## RbN₃ in R3̄m
rSCAN results
electron effective mass m*: 0.93 m_e

## LiYRhSb in F4̄3m
DFT-r2SCAN results
electron effective mass m*: 0.37 m_e

## OsIn3 in P42/mnm
BEEF-vdW results
electron effective mass m*: 0.62 m_e

## Ba₂LuBiAu₂Te₆ in C2/m
DFT-PBEsol results
electron effective mass m*: 0.31 m_e

## B₇NP₆ in I4̄m2, +3% (001) biaxial strain, out-of-plane dimension fixed
GFN1-xTB (tight binding) results
electron effective mass m*: 0.40 m_e

## Mg₄Zn₂S₃Te₃ in P3m1, P = 3 GPa
DFT-r2SCAN results
electron effective mass m*: 0.25 m_e

## MgVO₃ in Cmcm
DFT-HSE06 results
electron effective mass m*: 2.09 m_e

## Y₂CBrCl in Cm, Cm configuration
DFT (LDA) results
remark: doubtful
electron effective mass m*: 0.47 m_e